Simulation summary

At the MACE-MPA-0 (machine-learned potential) level, Mn2Fe2Ni2Pd (space group Imm2) shows a bulk modulus of 125 GPa.
According to DFT-PBEsol, monoclinic Ta4Mn5NbNi2 intermetallic (space group C2/m) has a bulk modulus of 255 GPa.
At the DFT-PBEsol level, Al4TiGeO10 (space group Amm2) shows a bulk modulus of 199 GPa.
At the SevenNet-l3i5 (machine-learned potential) level, triclinic Sc2SbAsO8 (space group P-1) shows a bulk modulus of 170 GPa.
According to DFT-PBEsol, monoclinic hafnium tantalum niobium carbide HfTa2Nb2C5 (space group C2/m) has a bulk modulus of 316 GPa.
At the DFT (r2SCAN) level, rhombohedral scandium hafnium nitride Sc4HfN4 (space group R-3m) shows a bulk modulus of 164 GPa.
At the MACE-MPA-0 (machine-learned potential) level, rhombohedral Hf3Nb3Sn2 intermetallic (space group R-3) shows a bulk modulus of 110 GPa.
According to PET-OMat-S (machine-learned potential), orthorhombic CuBSSe (space group I2_12_12_1) has a bulk modulus of 99 GPa.